Simulation summary

an O vacancy in the interfacial region of orthorhombic Hf0.5Zr0.5O2(100) on amorphous Al2O3 (1.0 Å from interface 2 in a-Al2O3, coordinated by 2 Al and 1 Zr) was studied in r2SCAN (remark: one site in one model; a lower structure may be missing; the same calculation in HSE06 missed its lab check), where its ε(+2/+1) above the valence band of orthorhombic-phase Hf0.5Zr0.5O2 equals 2.54 eV.
interstitial O near the interface of orthorhombic Hf0.5Zr0.5O2(100) on amorphous SiO2 (0.1 Å into the orthorhombic Hf0.5Zr0.5O2 from interface 1, bonded to 2 Hf + 1 Zr at charge +1, bonded to 1 Hf + 1 Si + 1 Zr at charge -2) was studied in HSE06 (remark: one site in one model; the defect moves or rebonds away from this site; this method missed its lab check), where its ε(+1/0) above the valence band of orthorhombic-phase Hf0.5Zr0.5O2 equals 1.77 eV, its (+1/0) transition level below the conduction band minimum of orthorhombic Hf0.5Zr0.5O2 equals 3.79 eV, its E(+1/0) − E_V, with E_V of amorphous SiO2 equals 2.37 eV, its thermodynamic transition level (+1/0), energy below the conduction band minimum of amorphous SiO2 equals 5.11 eV, its ε(0/-2) above the valence band of orthorhombic-phase Hf0.5Zr0.5O2 equals 2.12 eV and its (0/-2) transition level below the conduction band minimum of orthorhombic Hf0.5Zr0.5O2 equals 3.45 eV.